DFT results

| Compound | System | Theory | Remark | Mean bond distance of the stretching bonds [Å] | Longitudinal interatomic force constant (Cartesian IFC) of the bond [eV/Å²] | Band composition (share of the assigned motion) [%] |
|---|---|---|---|---|---|---|
| Q³ α-cristobalite SiO2(101) surface (4.9 SiOH nm⁻²) | band of the Si-O stretch of OH bonded to Si (mixed with the bend of OH bonded to Si; motion of the slab's own bonds; the higher in wavenumber of 2 such; 5 modes per cell) at the reacting site after the step O-MoOCl3* + H → O-MoOCl2* + HCl (earlier: MoOCl4 binds at O-H and loses Cl as HCl), 1.6 nm² cell | r²SCAN+rVV10 | the product may have lower forms | 1.627 | 26.8 | 45 |